First-principles data

| Crystal | Space group | measured | Method | Remark | Formation energy [eV per atom] |
|---|---|---|---|---|---|
| tricalcium dibismuthide | P-3m1 | formation enthalpy -448 kJ/mol (La2O3 type (D5_2), 298 K) | PBEsol | - | -0.9 |
| In3GaAs4 | P-4m2 | - | r²SCAN+SOC | - | -0.4 |
| GaBNAs | Amm2 | - | rev-vdW-DF2 | - | -0.2 |
| RbGaTe2 | I4/mcm | - | PBEsol | - | -0.7 |
| Cd3SnTe4 | I-42m | - | r²SCAN+SOC | doubtful: it includes the strain energy of another functional's geometry | -0.4 |
| Zr2Sn3S10 | P-3m1 | - | HSE06+D3(BJ) | - | -1.1 |
| AgLiHgSiSe4 | I-4 | - | HSE06 | - | -0.6 |
| CsAgC2 | P4/mmm | - | r²SCAN+rVV10 | - | 0.3 |
| LiTiPdIn | F-43m | - | r2SCAN | - | -0.5 |
| InGeAsS | P3m1 | - | PET-OMAD-S+D3(BJ) (machine-learned potential) | - | -0.3 |
| Nb6CN5 | P-6m2 | - | HSE06 | - | -1.1 |
| In2AsSb | Pmn2_1 | - | PET-MAD-S 1.6 (machine-learned potential) | - | -0.3 |
| Sn2CuIn | P4/mmm | - | r²SCAN+rVV10 | - | 0.3 |
| Ga3AlNAs3 | Pmm2 | - | PBEsol | - | -0.3 |
| Ru2AlSi | Fm-3m | - | RPA@r²SCAN | - | -0.7 |
| ZrRhPdAl | F-43m | - | r²SCAN+D3(BJ)-ATM | - | -0.9 |
| CuAl6Ge2 | P-62m | - | LDA | - | 0.0 |
| Li2PbGeCl6 | R3 | - | WC | doubtful: it includes the strain energy of another functional's geometry | -1.3 |
| Na2CaHfTe4 | P2/m | - | optB88-vdW | - | -1.2 |
| 1T-stannic selenide | P-3m1 | formation enthalpy -124.7 kJ/mol (298 K) | r²SCAN+D3(BJ) | - | -0.4 |
| Zr2N | P42/mnm | - | rev-vdW-DF2 | - | -1.4 |
| MgScSi2 | P4/mmm | - | MACE-MPA-0 (machine-learned potential) | - | -0.3 |
| Er2SbSe | R-3m | - | r2SCAN | - | -1.7 |
| AlSc2Ga2N5 | R-3m | - | LDA | doubtful: it includes the strain energy of another functional's geometry | -1.3 |
| SrBi2O4 | R-3m | - | r2SCAN | doubtful: it includes the strain energy of another functional's geometry | -1.8 |
| Ca2TeCl2 | P-3m1 | - | PBEsol | - | -2.1 |
| Zr2TiCu | P4/mmm | - | PET-OMat-S (machine-learned potential) | - | -0.1 |
| Pt4GeSi | P4/mmm | - | r²SCAN+SOC | - | -0.6 |
| Ca3Cd2Al | P4/mmm | - | BEEF-vdW | - | -0.3 |
| In4AlP3N2 | Cm | - | PET-MAD-S 1.6 (machine-learned potential) | - | -0.3 |
| Zn2GeTe4 | I-42m | - | MACE-MPA-0 (machine-learned potential) | - | -0.3 |
| W2S3Te | Imm2 | - | SCAN | doubtful: it includes the strain energy of another functional's geometry | -0.6 |